Simulation summary

At the DFT-r2SCAN level, TiZnSn (space group No. 65) shows a C44 of 39.7 GPa, a C55 of 73.5 GPa and a C66 of 51.4 GPa.
According to DFT-r2SCAN, TaRh6Ir (space group No. 123) has a volume per atom of 14.2 A^3/atom.
According to DFT-HSE06, beta-dimagnesium silicate has a theoretical E_g^dir of 6.64 eV and a theoretical band gap in the presence of spin-orbit coupling of 6.63 eV. Measurements on Mg2SiO4 (forsterite, Pnma) find a band gap of 8.8 eV and a band gap of 8.8 eV (298 K, approximate value).
According to DFT-r2SCAN, Sc8ZnGa2 (space group No. 12) has a C44 of 56.8 GPa, a C55 of 19.2 GPa, a C66 of 45.6 GPa, a C15 of -6.2 GPa, a C25 of 0.7 GPa and a C35 of -0.8 GPa.
At the DFT-r2SCAN level, NaTcF5 (space group No. 15) shows an a-axis hole effective mass of 13 mₑ and a b-axis hole effective mass of 17 mₑ.
According to r2SCAN+rVV10, Cs2PCl7 (space group Fm-3m) has an energy above the ground-state hull of 31 meV/atom, a cohesive energy of the solid of 2.84 eV atom⁻¹ and a crystal density of 3.20 g/cm^3.
According to r2SCAN+rVV10, RbMnAuS2 (space group Cmme) has a Mn quadrupolar coupling magnitude of 30.2 MHz, a max. NQR freq. (Mn) of 9.05 MHz, an EFG tensor eigenvalue V_zz for S of 6.68 ×10²¹ V/m², a sulfur electric field gradient (EFG) asymmetry parameter of 0.29, a S quadrupolar coupling magnitude of 11.2 MHz and a max. NQR freq. (S) of 5.68 MHz.
At the DFT-r2SCAN level, VRu6Ga5 (space group No. 71) shows an abs. cross section per particle volume (small sphere in water, 400–700 nm) of 11 μm²/μm³ and an abs. cross section per particle volume (small sphere in water, 700–1350 nm) of 6.1 μm²/μm³.
According to r2SCAN+rVV10, Sr3CaRh (space group No. 20) has an EFG tensor eigenvalue V_zz for Ca of -3.34 ×10²¹ V/m², a calcium electric field gradient (EFG) asymmetry parameter of 0.18, a Ca quadrupolar coupling magnitude of 3.30 MHz, a max. NQR freq. (Ca) of 0.705 MHz, an EFG tensor eigenvalue V_zz for Rh of 2.43 ×10²¹ V/m² and a rhodium electric field gradient (EFG) asymmetry parameter of 0.12.
According to DFT-r2SCAN, lanthanum diphosphide (space group No. 9) has a ratio of bulk to shear moduli (K/G) of 1.66, a longitudinal sound velocity of 5.17 km s⁻¹, a shear sound velocity of 2.99 km s⁻¹, an average speed of sound of 3.31 km s⁻¹, a Debye temperature (Θ_D) of 346 K and a theoretical minimum κ_L of 0.76 W/mK.
At the DFT-r2SCAN level, K2Cd2F7 (space group No. 65) shows a net spin moment of 0.09 Bohr magnetons per atom.
At the DFT-r2SCAN level, MgNiIr4Ga2 (space group No. 123) shows a C11 of 404 GPa, a C12 of 126 GPa, a C13 of 173 GPa, a C33 of 342 GPa, a C44 of 138 GPa and a C66 of 86.0 GPa.
According to DFT-r2SCAN, Mg2ZnInGa (space group No. 11) has a volume per atom of 20.6 A^3/atom.
At the DFT-r2SCAN level, TaCo (space group No. 194) shows a net spin moment of 0.26 Bohr magnetons per atom.
According to r2SCAN+rVV10, BaSrAsBr (space group R3m) has an E_f of -1.86 eV atom⁻¹.
At the DFT-r2SCAN level, V14WCr (space group No. 65) shows a theoretical band gap in the presence of spin-orbit coupling of 0.00 eV.
At the DFT-r2SCAN level, MgNi5B2 (space group No. 71) shows a B quadrupolar coupling magnitude of 0.487 MHz and a max. NQR freq. (B) of 0.267 MHz.
According to DFT-r2SCAN, Y4NS2 (space group No. 166) has a S quadrupolar coupling magnitude of 1.97 MHz and a max. NQR freq. (S) of 0.984 MHz.
According to r2SCAN+rVV10, C28H26N4NiO10 (space group No. 2) has an EFG tensor eigenvalue V_zz for Ni of -5.87 ×10²¹ V/m², a nickel electric field gradient (EFG) asymmetry parameter of 0.20, a Ni quadrupolar coupling magnitude of 23.0 MHz and a max. NQR freq. (Ni) of 11.6 MHz.
According to DFT-r2SCAN, Ba2LuTcO6 (space group No. 225) has a local magnetic moment on Tc of 1.14 Bohr magnetons and a local magnetic moment on O of 0.03 Bohr magnetons.
According to r2SCAN+rVV10 shifted to the HSE06 gap, C14H11ErN2O11 (space group No. 2) (remark: 4f levels left out) has an optical absorption edge at 1 μm⁻¹ (direct transitions only) of 3.92 eV, a theoretical excess of the optical onset over the energy gap of 0.09 eV, an optical absorption edge at 10 μm⁻¹ (direct transitions only) of 4.01 eV, a direct contribution to the absorption coefficient at 589 nm of 0.00 per μm and a theoretical maximum power conversion efficiency of a 0.5 μm thick solar cell from direct absorption of 0.1 %.
According to DFT-r2SCAN, La2FePtN (space group No. 123) has an EFG tensor eigenvalue V_zz for N of -0.17 ×10²¹ V/m², a nitrogen electric field gradient (EFG) asymmetry parameter of 0.00, a N quadrupolar coupling magnitude of 0.082 MHz and a max. NQR freq. (N) of 0.062 MHz.
At the r2SCAN+U+rVV10 level, NaAgMnCl6 (space group No. 5) shows a theoretical band-gap energy of 0.57 eV.
At the DFT-r2SCAN level, strontium monosilicide (space group No. 62) shows a N(E_F) of 0.21 per eV per atom.